Simulation summary

According to PBEsol+DMFT, Mo3Ir (Pm-3n) (at 5 GPa) has a largest long-lived d-shell local moment in the paramagnetic state of 0.125 Bohr magnetons, a highest instantaneous on-site magnetic moment of the d electrons of 1.763 Bohr magnetons and a mass enhancement m*/m of 1.102.

At the PBEsol+DMFT level, antiperovskite tetracobalt nitride (under biaxial strain of +1.6% in the (001) plane) shows a largest long-lived d-shell local moment in the paramagnetic state of 1.770 Bohr magnetons and a highest instantaneous on-site magnetic moment of the d electrons of 1.937 Bohr magnetons.

At the PBEsol+DMFT level, BaNiSn2 (R-3m) shows a largest long-lived d-shell local moment in the paramagnetic state of 0.037 Bohr magnetons, a highest instantaneous on-site magnetic moment of the d electrons of 0.925 Bohr magnetons and a mass enhancement m*/m of 1.095.

At the PBEsol+DMFT level, NbIr5Al4 (P4/mmm) shows a largest long-lived d-shell local moment in the paramagnetic state of 0.069 Bohr magnetons, a highest instantaneous on-site magnetic moment of the d electrons of 1.696 Bohr magnetons and a mass enhancement m*/m of 1.046.

At the PBEsol+DMFT level, Ti3Pt (Pm-3n) shows a largest long-lived d-shell local moment in the paramagnetic state of 0.204 Bohr magnetons, a highest instantaneous on-site magnetic moment of the d electrons of 1.643 Bohr magnetons and a mass enhancement m*/m of 1.209.

According to PBEsol+DMFT, Na2MnSnS4 (I-4) (+3% equibiaxial strain in (001), other strain components zero) has a largest long-lived d-shell local moment in the paramagnetic state of 4.785 Bohr magnetons and a highest instantaneous on-site magnetic moment of the d electrons of 4.808 Bohr magnetons.

At the PBEsol+DMFT level, FeMnPt3Ni4 (Imm2) shows a largest long-lived d-shell local moment in the paramagnetic state of 3.571 Bohr magnetons and a highest instantaneous on-site magnetic moment of the d electrons of 3.737 Bohr magnetons.

At the PBEsol+DMFT level, PdCu2 (Fd-3m) shows a largest long-lived d-shell local moment in the paramagnetic state of 0.015 Bohr magnetons, a highest instantaneous on-site magnetic moment of the d electrons of 0.601 Bohr magnetons and a mass enhancement m*/m of 1.015.